Calculated properties

single Sc atom on freestanding 1T-PtS₂ monolayer with two S vacancies at nearest sites on opposite faces / RPBE on r2SCAN+rVV10 geometries (remark: the same calculation in r2SCAN+rVV10 missed its lab check; the empty opening is metastable) / energy relative to the free atom (at the transition state for passing through) -5.09 eV / energy relative to an adatom on the pristine sheet (at the transition state for passing through) -1.44 eV
one F atom on free-standing graphene with a trivacancy / r2SCAN+rVV10 (remark: not checked against measurements; roughly relaxed, and needn't be a minimum or a saddle) / energy relative to the free atom (held at the neck of the widest channel) -4.30 eV